DFT results

When UHf3C4 (Pm-3m) is calculated with PBEsol, the V/N is 13 Å³ per atom.